Computed values

Task: estimate the RPBE on rescaled r2SCAN geometries result for O at a vacancy trap on the Al sublattice of AlTi2N (P6_3/mmc, #194) (O in 3-fold Ti coordination) (remark: not checked against measurements).
Answer: binding energy of interstitial oxygen to the vacancy excluding ZPE (positive for attraction) 0.75 eV and O–vacancy binding energy (relative to interstitial O, positive for attraction, with r2SCAN ZPE correction) 0.76 eV

Task: estimate the PBEsol on HSE06 geometries result for Ni at the Zr position (Ni_Zr) in monoclinic ZrO2 (q = 0, S = 1, approximate C1 symmetry) (remark: a lower, rearranged state exists; not a gapped ground state in this method).
Answer: summed spin population Σρ(Ni) 0.91 electrons, summed spin population Σρ(O) 1.09 electrons and summed spin population Σρ(Zr) -0.01 electrons